Task: estimate the ωB97M-V/SMD//B3LYP-D4 with no outer waters result for the triply charged cation [Mn(NH3)6]³⁺ in water (spin quintet, in an octahedral ligand field).
Answer: lowest Wiberg bond order from Mn to ammonia 0.20 and highest Wiberg bond order from Mn to ammonia 0.38